HSE06 hybrid DFT predicts that ZnMg$_{3}$Cd$_{2}$S$_{6}$ (P1) has a computed direct band gap of 3.305 eV, an orientationally averaged effective hole mass (harmonic average) of 0.626 m0, a Voigt–Reuss–Hill shear modulus of 21.80 GPa, a Young's modulus E in the Hill approximation of 58.49 GPa, an isotropic Poisson ratio (VRH) of 0.341 and a polycrystalline P-wave velocity of 5.214 km s⁻¹.
When unstrained Al2O3 (hR10, R-3c) is measured, the band gap is 8.7 eV (ceramic, >99% purity). HSE06 hybrid DFT predicts that θ-aluminium oxide (C2/m) (+1.6% axial strain in the [100] direction) has a computed direct band gap of 6.806 eV.
r2SCAN meta-GGA predicts that LiLaO$_{2}$ (P6$_{3}$/mmc) (remark: without LO-TO splitting) has a top zone-centre optical mode of 866 cm^-1.
revPBE0+SOC gives ordered W$_{0.25}$Mo$_{0.75}$SeTe (P3m1) (shear strain of +2.25% between the [1$\bar{1}$00] and [11$\bar{2}$0] directions) a computed direct band gap of 1.139 eV.
As measured, TiAs (β, NiAs type, P63/mmc) at ambient pressure has a = 3.64, c = 6.15 Å. r2SCAN meta-GGA gives NiAs-type titanium monoarsenide (P = 4 GPa) a cell length a of 3.627 Å, a c-axis length of 6.002 Å, a theoretical density of 5.963 g/cc, a mean distance to the closest neighbouring atom of 2.576 Å, a minimum first-shell distance around As of 2.576 Å and a d$_{max}$ from As to its first coordination shell of 2.576 Å.
rVV10 predicts that Mg$_{2}$AsPSe$_{6}$ (R3) has an atomic volume of 25.0 Å³/atom.
PBEsol on HSE06 bands + SOC gives GaYN$_{2}$ (P$\bar{4}$m2) (-0.5% axial strain in the [100] direction) (remark: doubtful) an orientation-averaged electron mobility at room temperature of 618.2 cm²/Vs, a μ$_{e}$ along the stress axis at room temperature of 586.3 cm²/Vs and an average μ$_{e}$ perpendicular to the stress direction at room temperature of 634.2 cm²/Vs.
optPBE-vdW gives OsNb$_{11}$ (Immm) (P = 6 GPa) an atomic volume of 17.2 Å³/atom.
r2SCAN+D3(BJ) predicts that LiKS (P$\bar{6}$m2) has an atomic volume of 22.3 Å³/atom.
LAK predicts that Heusler AlPd$_{2}$Hf (Fm$\bar{3}$m) has a heat of formation of -0.73 eV per atom.
DFT-LDA predicts that GaInSrSe$_{4}$ (I222) has an orientationally averaged effective hole mass (harmonic average) of 0.729 m0.
HSE06 hybrid DFT gives ordered CdS$_{0.6}$Se$_{0.2}$Te$_{0.2}$ (Imm2) (remark: without LO-TO splitting) a top zone-centre optical mode of 275 cm^-1.
MS-B86bl predicts that Y$_{2}$Ag (P4/mmm) has an atomic volume of 27.3 Å³/atom.
PET-MAD-S 1.6+D3(BJ) (machine-learned potential) predicts that ordered CdS$_{0.25}$Se$_{0.5}$Te$_{0.25}$ (I$\bar{4}$2m) (remark: without LO-TO splitting) has a top zone-centre optical mode of 265 cm^-1.
r2SCAN meta-GGA predicts that Cd$_{3}$PbS$_{4}$ (Cm) ((100)-plane biaxial strain: +1%) has an atomic volume of 26.4 Å³/atom.
DFT (PBEsol) gives SrSn2Te3 (P-3m1) a lowest zone-center optical phonon frequency (negative if imaginary) of 50.69 cm^-1.
DFT (PBEsol) predicts that AgMoFr$_{2}$Cl$_{6}$ (Fm$\bar{3}$m) has an atomic volume of 27.1 Å³/atom.
TASK gives Al6As5Sb (P-4m2) a computed bandgap of 2.02 eV.
HSE12s+SOC gives ordered Ta$_{2}$W$_{0.5}$Mo$_{0.5}$Pt (Amm2) a DOS within ~0.2 eV of E$_{F}$ of 0.486 states/eV per atom.
DFT (PBEsol) gives VNa$_{2}$I$_{3}$F (Immm) a heat of formation of -1.34 eV per atom.
PET-OMAD-S (machine-learned potential) predicts that In2SnSe (I-42d) has a Voigt–Reuss–Hill shear modulus of 13.20 GPa, a Young's modulus E in the Hill approximation of 35.61 GPa, an elastic modulus C$_{11}$ of 49.50 GPa, an elastic modulus C$_{12}$ of 35.21 GPa, an elastic modulus C$_{13}$ of 33.09 GPa and an elastic modulus C$_{33}$ of 51.27 GPa.
r2SCAN meta-GGA predicts that AgAu$_{3}$ (P$\bar{6}$m2) has a ρ$_{ab}$ (phonon-limited, 300 K) of 2.921 μΩ·cm, a c-axis electron-phonon resistivity at room temperature of 4.960 μΩ·cm, an electron-phonon mass enhancement parameter λ of 0.226 and an electron mean free path at room temperature of 27.35 nm.
DFT-LDA predicts that Cu$_{4}$CoTa (F$\bar{4}$3m) has a DOS within ~0.2 eV of E$_{F}$ of 0.398 states/eV per atom.
optB88-vdW gives Rb$_{4}$HIBr$_{2}$ (P2/m) a heat of formation of -1.65 eV per atom.